{"formula": "SrSc₂O₄", "sg": "Cmcm", "expt.": "SrSc2O4 (Pnma): density 4.59 g/cm³", "xc": "r²SCAN", "mass density [g cm⁻³]": 4.56, "decomposition energy (negative if stable) [meV per atom]": 32, "cohesive energy of the solid [eV atom⁻¹]": 6.65}